First-principles data

- AgSb (space group P4/mmm): DFT-LDA (remark: doubtful: the cell and its end members may not have kept one structure) alloy formation energy referenced to the Fm-3m phases of silver and antimony 44.62 meV/atom